First-principles data

We ran r2SCAN+U and HSE06 on BaNiFeF7 in Cc and found that its highest thickness-shear piezoelectric coupling K² is 0.6 %, its thin-film piezo coefficient e31f (max.) is 0.20 C/m² and its energy-harvesting figure of merit FOM_max is 0.5 GPa.
We ran r2SCAN + SOC on holes in scheelite YNbO4 and found that its Seebeck coefficient at 300 K and a carrier concentration of 1e+18 cm⁻³ is 736 μV K⁻¹, its Seebeck coefficient at 300 K and a carrier concentration of 1e+19 cm⁻³ is 538 μV K⁻¹, its Seebeck coefficient at 300 K and a carrier concentration of 1e+20 cm⁻³ is 342 μV K⁻¹ and its Seebeck coefficient at 300 K and a carrier concentration of 1e+21 cm⁻³ is 161 μV K⁻¹.
We ran r2SCAN+rVV10 on La(H2PO2)3·H2O in No. 2 (remark: without LO-TO splitting) and found that its ω_max(Γ) is 3518 cm^-1.
We ran DFT (r2SCAN) on Cu2ZnSiTe3S in No. 8 (T/K = 300) and found that its upper cut-off frequency enclosing 50% of the integrated spectral thermal conductivity κ(ω) is 35 cm^-1 and its upper cut-off frequency enclosing 90% of the integrated spectral thermal conductivity κ(ω) is 64 cm^-1.
When Ca4V2O9 in No. 165 is calculated with DFT (r2SCAN) (remark: without LO-TO splitting), the ω_max(Γ) is 763 cm^-1.
When n-type carriers in Rb2O2H2SeCl4 in No. 36 is calculated with r2SCAN + SOC, the Seebeck coefficient at 900 K and a carrier concentration of 1e+18 cm⁻³ is -740 μV K⁻¹, the Seebeck coefficient at 900 K and a carrier concentration of 1e+19 cm⁻³ is -541 μV K⁻¹, the Seebeck coefficient at 900 K and a carrier concentration of 1e+20 cm⁻³ is -343 μV K⁻¹ and the Seebeck coefficient at 900 K and a carrier concentration of 1e+21 cm⁻³ is -142 μV K⁻¹.
We ran r2SCAN+rVV10 on PbCl2-type EuCl2 and found that its volume is 24.5 Å³ per atom.
We ran r2SCAN and HSE06 on SrRhTeO6 in No. 149 and found that its highest LO frequency of the IR-active modes is 696 cm^-1.